Calculations on Ga4C3 (gallium carbide) [R-3m] (non-spin-polarized) with r2SCAN yield a ΔEf of 0.5 eV atom⁻¹.
Calculations on beta-gallium selenide [P6_3/mmc] with HSE06+D3 yield a ΔEf of -0.7 eV atom⁻¹. In the lab, GaSe (phase not stated) shows a formation enthalpy of -38 kcal/mol (298 K).